Computed values

With HSE06, we obtain for Ga₂InSc₃N₆ in P3m1 a calculated energy gap of 1.6 eV.
Calculations on CuLa₂Ba in P4mm (on the lattice of BaLa2Ag) with HSE06 yield a calculated energy gap of 0.0 eV.
Calculations on PbSrS₂ in R3̄m with DSH yield a calculated energy gap of 2.7 eV.
With PBEsol, we obtain for SrBaAsI in R3m (+1.6% biaxial strain in the (11-20) plane, other dimensions held) a calculated energy gap of 1.3 eV.